rhombohedral CsLuS$_2$ (R$\bar{3}$m, No. 166), hole carriers
functional: HSE06+SOC
300 K Seebeck coefficient when doped to 1e+18 carriers per cubic centimeter: 503 μV K⁻¹
300 K Seebeck coefficient when doped to 1e+19 carriers per cubic centimeter: 310 μV K⁻¹
300 K Seebeck coefficient when doped to 1e+20 carriers per cubic centimeter: 150 μV K⁻¹
300 K Seebeck coefficient when doped to 1e+21 carriers per cubic centimeter: 53 μV K⁻¹